Computed values

rev-vdW-DF2 run on NiCp2 adsorbed on bare NiSi(010), in the setting Pnma, whose b is the shortest axis, 0.89 intact molecules per nm² (remark: partly dissociated, with a bond stretched by over 18%; the thin slab distorts; the surface is metastable, as it has a lower form) finished: shortest bond from adsorbate C to surface Si = 1.95 Å
hybrid DFT (HSE06) run on hexagonal La2O3 (space group P-3m1), interstitial H, charge 0, spin 1/2, about D3d symmetry, nucleus: La with 7 O at 2.35 to 2.75 Å, 4.81 Å from the atom with the most spin, mean of 6 alike (remark: this charge is never the stable one) finished: net spin on the atom (in its Voronoi cell) = 0.003 electrons, net p spin on the atom (in its PAW sphere) = 0.001 electrons, net d spin on the atom (in its PAW sphere) = 0.001 electrons, net f spin on the atom (in its PAW sphere) = 0.001 electrons
optB88-vdW//rev-vdW-DF2 run on reaction N2H4* → NH2NH* + H* on Ru(0001) precovered with 0.6 cymene per nm², 1.59 nm² cell, cymene: p-cymene (remark: not checked against measurements) finished: reaction energy (each species adsorbed separately) = -0.73 eV
B3LYP-D4/C-PCM run on first transition state of the Si-N bond-breaking wet-etch reaction between aqueous HF and Si(NH2)(OH)2-N(SiH3)2 (SiN_x cluster model), 3 further explicit waters, etchant at 1 mol/L, associative path; at this point: Si-F forms finished: Si-N distance (bond to the leaving group) = 1.746 Å, magnitude of the imaginary frequency = 154 cm-1, Si-F distance (forming bond) = 2.259 Å, angle between the forming bond and the bond to the leaving group = 174 degrees
r2SCAN+rVV10 on rescaled r2SCAN geometries run on IrO2 (space group P42/mnm), F migration by the interstitial mechanism (remark: not checked against measurements) finished: migration barrier for diffusion along [001] (without zero-point energy) = 0.37 eV, migration barrier for diffusion along [001] (with zero-point energy from r2SCAN) = 0.34 eV
RPBE on rescaled rev-vdW-DF2 geometries run on single Sc-for-Al substitution 4.2 Å under the mixed Al–Ni termination of NiAl(110) (remark: the same calculation in rev-vdW-DF2 missed its lab check on pure metals) finished: substitution energy (Sc taken from solid Sc, Al returned to solid Al) = 0.57 eV
optB88-vdW//rev-vdW-DF2 run on SiH4* → SiH3* + H* on Mo(110) precovered with 4.5 N(CH3)2/nm², 1.12 nm² of surface per periodic cell (remark: the same calculation in rev-vdW-DF2 missed its lab check on clean surfaces' barriers; the layer rearranges into a higher form than its reference, and a lower one may exist; an adsorbed state may be short-lived; it may split as it lands) finished: activation barrier from the adsorbed reactant = 0.14 eV
r2SCAN on rescaled PBEsol geometries run on Co (space group P63/mmc), free-standing wire, 0.43 nm across and running along [10-10],, 6 atoms per unit cell (remark: this method missed its lab check on elements' work functions) finished: work function = 3.97 eV
B2GP-PLYP-D3(BJ)//ωB97X-D3(BJ) run on gas-phase ion-pair formation e⁻ + HfMeCl3 → HfMeCl2⁺ + Cl⁻ + e⁻ (remark: not checked against measurements) finished: thermochemical threshold energy at 0 K = 9.18 eV
DFT (r2SCAN) run on N-decorated O vacancy near the interface of amorphous Al2O3 on amorphous InGa3Zn2O8, a-InGa3Zn2O8 side of interface 2, d = 0.8 Å (remark: one site in one model; the glass itself may hold the carrier; the same calculation in HSE06 missed its lab check) finished: transition level above valence band of amorphous InGa3Zn2O8 (+1/-1) = 1.38 eV
r2SCAN+rVV10 run on HCl on the fully Ge–H terminated Ge(110) surface, 0.74 intact molecules per nm² finished: net Bader charge on the adsorbate = -0.03 e, vacuum level shift on adsorption = 0.28 eV
ωB97M-V//r2SCAN+rVV10 run on N2H4 adsorbed on amorphous Si3N4 with 4.3 NH2 and 4.3 NH per nm², coverage 0.86 per nm², intact (remark: not checked against measurements; one small patch, and a learned potential made the glass; the surface is metastable, as it has a lower form) finished: adsorption energy (negative if bound) = -0.82 eV